DFT results

α-Al2O3 (R-3c), substitutional Mg impurity at the Al site (Mg(Al)), charge +1, spin 1, about C1 symmetry, nucleus: Al with 6 O at 1.82 to 1.98 Å, 1.87 Å from the atom with the most spin
functional: HSE06 hybrid DFT
²⁷Al quadrupolar coupling constant: -2.38 MHz
asymmetry parameter of the electric-field-gradient (EFG) tensor: 0.17
atomic spin population (Voronoi partitioning): -0.008 electrons
s-projected spin magnetization within the atom's PAW sphere: -0.003 electrons
N_p↑ − N_p↓ in the atom's PAW sphere: -0.005 electrons
d-projected spin magnetization within the atom's PAW sphere: -0.002 electrons

AlN, C interstitial (C(i)), charge +1, spin 1/2, about Cs symmetry, nucleus: Al with 4 N at 1.86 to 1.90 Å, 4.46 Å from the atom with the most spin, mean of 2 alike
functional: DD-PBE0 on HSE06 geometries
remark: the sign means little, as η is near 1
²⁷Al quadrupolar coupling constant: -2.53 MHz